| compound | case | functional | remark | reaction energy of the ligand's uptake [eV] |
|---|---|---|---|---|
| amorphous HfF4 | reaction Hf(acac)* + F* + Hacac(g) → Hf(acac)2* + HF(g) at a top Hf atom (originally bonded to 6 F), 1.39 nm² cell | HSE06-D3(BJ)//r²SCAN+rVV10 | not checked against measurements; a state may be metastable; one site of one small amorphous model | -0.22 |
| fluorinated beta-Ga2O3(010), 11.6 F/nm² | reaction Ga(Me2amd)2* + F* + H(Me2amd)(g) → Ga(Me2amd)3* + HF(g) (Me2amd = N,N'-dimethylacetamidinate) at a top Ga atom (originally bonded to 3 F and 2 O), 1.37 nm² cell | ωB97M-V//r²SCAN+rVV10 | not checked against measurements; a state is an ion pair, not a neutral adsorbed molecule; a state may be metastable; the surface is metastable, as it has a lower form | 0.50 |
| (110) ZnF2 with one additional ZnF2 unit | reaction Zn* + F* + HCl(g) → ZnCl* + HF(g) at the added Zn atom (originally bonded to 5 F), 1.65 nm² cell | r²SCAN+rVV10 | not checked against measurements | -0.41 |
| fluorinated bixbyite In2O3(111), with 3.4 F per nm² | reaction In* + NH3(g) → In(NH3)* at a top In atom (originally bonded to 3 O and 3 F), 1.78 nm² cell | HSE06-D3(BJ)//r²SCAN+rVV10 | not checked against measurements; a state may be metastable | -0.80 |
| amorphous HfO2 with 6.7 F/nm² | reaction Hf(PMe3)* + PMe3(g) → Hf(PMe3)2* at a top Hf atom (originally bonded to 5 F and 1 O), 1.19 nm² cell | HSE06-D3(BJ)//r²SCAN+rVV10 | not checked against measurements; a state may be metastable; crowded by its periodic images; one patch of a glass that a learned potential made; the surface is metastable, as it has a lower form | -0.53 |
| fluorinated α-Al2O3(0001), with 10.2 F per nm² | reaction Al* + F* + Zn(C2H5)2(g) → Al(C2H5)* + ZnF(C2H5)(g) at a top Al atom (originally bonded to 3 F and 3 O), in a rebuilt form of the surface, 1.37 nm² cell | ωB97M-V//r²SCAN+rVV10 | not checked against measurements; a state may be metastable; the starting site has a lower form; the surface has many rebuilt forms, and lower ones may exist | 0.55 |
| HfF4(100) | reaction HfBr3* + F* + HBr(g) → HfBr4* + HF(g) at a top Hf atom (originally bonded to 6 F), 1.52 nm² cell | r²SCAN+rVV10 | not checked against measurements; a state may be metastable | 1.14 |
| β-ZrF4(-111) | reaction Zr* + F* + Si(CH3)3(OCH3)(g) → Zr(OCH3)* + SiF(CH3)3(g) at a top Zr atom (originally bonded to 6 F), 1.80 nm² cell | ωB97M-V//r²SCAN+rVV10 | not checked against measurements | -0.43 |
| m-ZrO2(-111) fluorinated to 18.0 F per nm² | reaction Zr(acac)3* + F* + Hacac(g) → Zr(acac)4* + HF(g) at a top Zr atom (originally bonded to already come out onto the surface, 6.4 Å from its site, and has 6 F), in a rebuilt form of the surface, 1.33 nm² cell | RPBE//r²SCAN+rVV10 | not checked against measurements; a state may be metastable; crowded by its periodic images; includes a rearrangement of the surface; the surface has many rebuilt forms, and lower ones may exist; the surface is metastable, as it has a lower form | 1.24 |
| ScF3(100) at its fivefold site | reaction Sc* + F* + Si(CH3)3(OCH3)(g) → Sc(OCH3)* + SiF(CH3)3(g) at a top Sc atom (originally bonded to 5 F), 1.62 nm² cell | HSE06-D3(BJ)//r²SCAN+rVV10 | not checked against measurements | -0.10 |
| bare wurtzite ZnO(10-10) | reaction Zn* + CH3OH(g) → Zn(OCH3)* + H* (on O) at a top Zn atom (originally bonded to 3 O), 1.34 nm² cell | rev-vdW-DF2//r²SCAN+rVV10 | not checked against measurements; a state may be metastable | -1.14 |
| α-AlF3 (01-12) surface with one additional AlF3 unit on it | reaction Al* + F* + CH4(g) → Al(CH3)* + HF(g) at the added Al atom (originally bonded to 5 F), 1.92 nm² cell | ωB97M-V//r²SCAN+rVV10 | not checked against measurements | 1.77 |
| hexacoordinate site on the (01-12) face of GaF3 | reaction Ga* + F* + CH4(g) → Ga(CH3)* + HF(g) at a top Ga atom (originally bonded to 6 F), 2.01 nm² cell | RPBE//r²SCAN+rVV10 | not checked against measurements; a state may be metastable | 0.80 |
| LaF3(0001) slab | reaction La(acac)* + F* + Hacac(g) → La(acac)2* + HF(g) at a top La atom (originally bonded to 9 F), 1.33 nm² cell | RPBE//r²SCAN+rVV10 | not checked against measurements; a state may be metastable | 1.10 |
| fluorinated rutile SnO2(110), with 9.3 F per nm² | reaction Sn(CH3)3* + F* + Al(CH3)3(g) → Sn(CH3)4* + AlF(CH3)2(g) at a top Sn atom (originally bonded to 5 O and 1 F), 1.29 nm² cell | HSE06-D3(BJ)//r²SCAN+rVV10 | not checked against measurements; a state may be metastable; sensitive to the slab's thickness; the last uptake includes an O atom's return to its site | 0.55 |
| (100)-oriented MgO with a clean surface | reaction Mg(CF3COO)* + CF3COOH(g) → Mg(CF3COO)2* + H* (on O) at a top Mg atom (originally bonded to 5 O), 1.41 nm² cell | ωB97M-V//r²SCAN+rVV10 | not checked against measurements; a state may be metastable | -1.11 |
| bare rutile TiO2(110) | reaction Ti* + H(Me2amd)(g) → Ti(Me2amd)* + H* (on O) (Me2amd = N,N'-dimethylacetamidinate) at a top Ti atom (originally bonded to 5 O), 1.15 nm² cell | rev-vdW-DF2//r²SCAN+rVV10 | not checked against measurements; sensitive to the slab's thickness | -2.00 |